Computed values

r2SCAN+rVV10 gives CsBiBeS3 [P21/m] an electron effective mass of 0.76 m_e.